DFT results

amorphous phase of In-Ga-Zn-O with 2:1:3 cation stoichiometry, Zn atom (bonded to 4 O; 3.66 Å from the defect) at an O vacancy with two H 3.6 and 3.9 Å away (charge +2; as one H on metal and a hydroxyl; the missing O was bonded to 1 In and 3 Zn; the metals nearest to the vacant site are Zn at 1.7 Å, Zn at 2.2 Å, Zn at 2.2 Å, In at 2.5 Å and Zn at 3.0 Å) by DFT (r2SCAN) (remark: not checked against measurements; a learned potential made the glass; without the cell's charged background, about 0.2 eV higher per unit of positive charge; with the core hole its sign may differ) => ΔEB(Zn 1s, initial state) with respect to the pristine-film Zn average 0.63 eV, initial-state contribution to the Zn 1s binding energy shift, referenced to the same atom with no defect present -0.17 eV
amorphous phase of In-Ga-Zn-O with 1:3:6 cation stoichiometry, Zn atom (bonded to 4 O; 3.69 Å from the defect) at an O vacancy with one H 2.9 Å away (charge -1; as H on metal; the missing O was bonded to 1 Ga and 3 Zn; the metals nearest to the vacant site are Zn at 1.7 Å, Ga at 1.7 Å, Zn at 1.7 Å, Zn at 2.6 Å and Zn at 2.9 Å) by DFT (r2SCAN) (remark: not checked against measurements; a learned potential made the glass; metals trap two of the electrons, and in HSE06 such forms are almost never as stable as charge +1; without the cell's charged background, about 0.2 eV higher per unit of positive charge; with the core hole its sign may differ) => ΔEB(Zn 1s, initial state) with respect to the pristine-film Zn average -0.34 eV, initial-state contribution to the Zn 1s binding energy shift, referenced to the same atom with no defect present 0.05 eV
amorphous Ga-Zn oxide (Ga:Zn = 1:1), Zn atom (bonded to 4 O; 2.99 Å from the defect) at interstitial H (charge +1; as a hydroxyl; nearest metals Zn at 2.4 Å, Ga at 2.4 Å, Zn at 2.4 Å, Ga at 2.6 Å and Zn at 3.0 Å) by DFT (r2SCAN) (remark: not checked against measurements; a learned potential made the glass; without the cell's charged background, about 0.2 eV higher per unit of positive charge; with the core hole its sign may differ) => ΔEB(Zn 1s, initial state) with respect to the pristine-film Zn average -0.20 eV, initial-state contribution to the Zn 1s binding energy shift, referenced to the same atom with no defect present 0.07 eV
amorphous Ga-Zn-O with Ga:Zn = 1:5, Zn atom (bonded to 4 O; 2.41 Å from the defect) at interstitial H (charge +1; as a hydroxyl; nearest metals Zn at 2.3 Å, Zn at 2.3 Å, Zn at 2.4 Å, Zn at 2.6 Å and Zn at 2.9 Å) by DFT (r2SCAN) (remark: not checked against measurements; a learned potential made the glass; without the cell's charged background, about 0.2 eV higher per unit of positive charge; with the core hole its sign may differ) => ΔEB(Zn 1s, initial state) with respect to the pristine-film Zn average -0.05 eV, initial-state contribution to the Zn 1s binding energy shift, referenced to the same atom with no defect present 0.27 eV
amorphous phase of In-Ga-Zn-O with 1:1:2 cation stoichiometry, Zn atom (bonded to 4 O; 2.76 Å from the defect) at an O vacancy (charge +2; the missing O was bonded to 2 In and 2 Zn; nearest metals Zn at 2.3 Å, In at 2.3 Å, In at 2.3 Å, Zn at 2.8 Å and Zn at 3.2 Å) by DFT (r2SCAN) (remark: not checked against measurements; a learned potential made the glass; without the cell's charged background, about 0.2 eV higher per unit of positive charge; with the core hole its sign may differ) => ΔEB(Zn 1s, initial state) with respect to the pristine-film Zn average 0.81 eV, initial-state contribution to the Zn 1s binding energy shift, referenced to the same atom with no defect present 0.83 eV
amorphous Ga-Zn-O with Ga:Zn = 5:1, Zn atom (bonded to 4 O; 3.61 Å from the defect) at an O vacancy holding one H (charge -1; as H on metal; the missing O was bonded to 3 Ga; nearest metals Ga at 1.6 Å, Ga at 2.1 Å, Ga at 2.2 Å, Zn at 3.2 Å and Ga at 3.6 Å) by DFT (r2SCAN) (remark: not checked against measurements; a learned potential made the glass; metals trap two of the electrons; without the cell's charged background, about 0.2 eV higher per unit of positive charge; with the core hole its sign may differ) => ΔEB(Zn 1s, initial state) with respect to the pristine-film Zn average -0.17 eV, initial-state contribution to the Zn 1s binding energy shift, referenced to the same atom with no defect present -0.16 eV
amorphous phase of In-Ga-Zn-O with 2:3:1 cation stoichiometry, Zn atom (bonded to 4 O; to 5 O without the defect; 2.63 Å from the defect) at an O vacancy with one H 3.9 Å away (charge -1; as H on metal; the missing O was bonded to 1 In, 2 Ga and 1 Zn; the metals nearest to the vacant site are Zn at 1.5 Å, Ga at 1.8 Å, Ga at 2.1 Å, Zn at 2.6 Å and In at 3.6 Å) by DFT (r2SCAN) (remark: not checked against measurements; a learned potential made the glass; metals trap two of the electrons, and in HSE06 such forms are almost never as stable as charge +1; without the cell's charged background, about 0.2 eV higher per unit of positive charge; with the core hole its sign may differ) => ΔEB(Zn 1s, initial state) with respect to the pristine-film Zn average 0.23 eV, initial-state contribution to the Zn 1s binding energy shift, referenced to the same atom with no defect present -0.36 eV
amorphous In-Zn-O with In:Zn = 1:2, Zn atom (bonded to 4 O; 3.54 Å from the defect) at an O vacancy holding two H (charge +2; as one H on metal and a hydroxyl; the missing O was bonded to 1 In and 3 Zn; nearest metals Zn at 1.7 Å, In at 1.9 Å, Zn at 2.2 Å, Zn at 2.7 Å and In at 3.3 Å) by DFT (r2SCAN) (remark: not checked against measurements; a learned potential made the glass; without the cell's charged background, about 0.2 eV higher per unit of positive charge; with the core hole its sign may differ) => ΔEB(Zn 1s, initial state) with respect to the pristine-film Zn average 0.24 eV, initial-state contribution to the Zn 1s binding energy shift, referenced to the same atom with no defect present 0.24 eV